DFT results

| crystal | space group | system | functional | remark | result |
|---|---|---|---|---|---|
| ordered GeSe0.5Te0.5 | P3m1, no. 156 | neutral Ge vacancy (site 6 of 6), 36-atom supercell, elemental reference states | PET-MAD-S 1.6 (machine-learned potential) | - | defect formation enthalpy ΔHf 0.10 eV |
| (11-20) YScInN3 surface | P3m1, no. 156 | thickness t = 6.7 Å | DFT (PBE) | - | ionisation energy 3.80 eV |
| P2Se3 | P21/c | - | PBE+D4 | - | computed VBM–CBM gap 1.35 eV |
| (110) γ-CuBr surface | - | thickness t = 11.9 Å | DFT (PBEsol) | - | ionisation energy 5.28 eV |
| TeI | - | 2D sheet | PBEsol+D3 | - | ionisation energy 5.38 eV |
| (010) BaAu2PbO4 surface | C2/m, no. 12 | thickness t = 7.6 Å | DFT (r2SCAN) | - | EA 4.67 eV |
| Bi3Te2Se | P3m1, no. 156 | - | r2SCAN+D3(BJ) | - | computed maximum gap around the Fermi energy 0.308 eV; computed HOMO-LUMO gap 0.308 eV |
| TiMoN2 | P-3m1 | (10-10) surface, 9.8 Å film | DFT (PBEsol) | - | surface energy σ 2.23 J/m^2 |
| Mg4Ge2SnSiN8 | P1, no. 1 | - | PET-OMAD-S (machine-learned potential) | - | cell volume per atom 12.0 Å3/atom |
| NaCl | - | (110)-oriented film, slab thickness of about 8 Å | LAK | - | computed lowest direct bandgap 5.060 eV |
| LiAg3 | Fmmm, no. 69 | - | revTPSS | - | density of electronic states g(E) within roughly 0.4 eV on either side of the Fermi level 0.278 states/eV per atom |
| (11-20) SnSi2Ge3 surface | P3m1, no. 156 | H-capped slab of thickness 8.2 Å | DFT-LDA | - | ionisation energy 4.63 eV |
| BiSbSeTe2 | C2/m | sheet, 1 layer | r2SCAN+D3(BJ) | - | average nearest-neighbor distance ⟨dNN⟩ 2.962 angstrom; thickness between the outermost atoms 7.163 angstrom; unit cell dimension a 4.234 angstrom; lattice constant b 7.354 angstrom |
| Ta2O5 | Cmmm, no. 65 | neutral Ta vacancy, 28-atom cell, Ta-rich growth conditions | SevenNet-l3i5 (machine-learned potential) | - | defect formation enthalpy ΔHf 13.01 eV |
| ordered Zr0.5Ti0.5O2 | Pmc2_1, no. 26 | O-site Cl (next to 2 Zr), 1 out of 16 | LDA+U | doubtful | net spin magnetisation per cell 1 μ_B; maximum site-projected spin moment 0.291 μ_B |
| (010) ordered Sn0.5Ge0.25Si0.25 surface | Cm, no. 8 | thickness t = 11.0 Å | DFT-LDA | - | WF 4.31 eV |
| strontianite (SrCO3) | - | (001) surface, thickness t = 16.8 Å | PBEsol+D3(BJ) | doubtful | computed lowest direct bandgap 4.242 eV |
| (11-20) LiAgCl2 surface | R3m, no. 160 | thickness t = 8.0 Å | DFT-LDA | - | EA 4.07 eV |
| InGaAsSb | P3m1, no. 156 | neutral In-on-Ga antisite, 36-atom supercell, elemental reference states | DFT (r2SCAN) | doubtful: it includes the strain energy of another functional's geometry | defect formation enthalpy ΔHf 0.19 eV |
| orthorhombic NiGe | Pnma | (010) surface, 6.9 Å film | optB88-vdW | - | density of electronic states g(E) within roughly 0.4 eV on either side of the Fermi level 0.524 states/eV per atom |
| beta-brass (CuZn) | Pm-3m | (110) surface, 10.5 Å film | DFT (PBE) | - | WF 4.71 eV |
| CoPtSi4 | P4/mmm | Fe substituting for Co, 1 in 4 | DFT-LDA | - | density of electronic states g(E) within roughly 0.4 eV on either side of the Fermi level 0.262 states/eV per atom |
| Zn4TeSe2S | P-42m, no. 111 | neutral Zn self-interstitial, 32-atom supercell, elemental reference states | DFT (r2SCAN) | doubtful: it includes the strain energy of another functional's geometry | defect formation enthalpy ΔHf 3.36 eV |
| Sn2GeSi3N8 | Pm, no. 6 | neutral N vacancy (site 2 of 8), 28-atom supercell, elemental reference states | SevenNet-l3i5 (machine-learned potential) | - | defect formation enthalpy ΔHf 2.80 eV |
| TiGeSi | Fdd2, no. 43 | - | AM05 | - | density of electronic states g(E) within roughly 0.2 eV on either side of the Fermi level 0.350 states/eV per atom |
| orthorhombic ZnSiN2 | Pna2_1, no. 33 | - | PET-MAD-S 1.6 (machine-learned potential) | - | cell volume per atom 10.3 Å3/atom |
| TaNbC2 | P-6m2 | (11-20) surface, 4.6 Å film | DFT (PBEsol) | doubtful: it includes the strain energy of another functional's geometry | surface energy σ 2.89 J/m^2 |
| MoPtS3Se | Pm, no. 6 | 2D sheet, number of layers: 2 | r2SCAN+rVV10 | - | maximum site-projected spin moment 0.000 μ_B |
| GeSi11 | P-4m2, no. 115 | - | DFT (PBE) | - | ΔHf 0.01 eV/atom |
| Ga5PAs4 | Cm | In substituting for Ga (site 3 of 5), 1 in 15 | DFT (PBE) | doubtful: it includes the strain energy of another functional's geometry | energy of substitution 0.39 eV |
| 3R-CuInO2 | - | Cu-site Pb, 1 out of 7 | vdW-DF2 | - | computed maximum gap around the Fermi energy 0.788 eV; computed HOMO-LUMO gap 0.000 eV |
| (010) ScNiSi surface | Pnma, no. 62 | thickness t = 8.0 Å | DFT (PBE) | doubtful | density of electronic states g(E) within roughly 0.2 eV on either side of the Fermi level 0.347 states/eV per atom |